Computed values

When La2ScAlO6 (R-3) is calculated with DFT (PBE) (remark: doubtful: it includes the strain energy of another functional's geometry), the energy relative to the composition-weighted average of LaAlO3 and LaScO3 in their R-3c forms is 6.936 meV per atom.